A C atom (in C4H10AlO; bonded to 3 H and Al) of the adsorbed product of the step O-H* + AlMe2(OiPr) → O-AlMe(OiPr)* + CH4 on hydroxylated hexagonal La2O3(0001) with a surface OH concentration of 10.0 × 10¹⁴ cm⁻² (at a coverage of 0.83/nm²) was studied in PBEsol ΔSCF on r2SCAN+rVV10 geometries (remark: its lab check passed, but had no case like this; one of several forms of this termination; the surface is metastable, as it has a lower form; the product may have lower forms; a little less sure, as it converged slowly), where its core-level C 1s binding energy (from the vacuum level of the adsorbate-free surface, calibrated to one measured line) equals 287.72 eV.